| compound | symmetry | system | theory | remark | DOS within ~0.2 eV of E_F [states/eV per atom] |
|---|---|---|---|---|---|
| Y2PdGa | P4/mmm | (110) surface, 12.4 Å film | LDA | doubtful | 0.699 |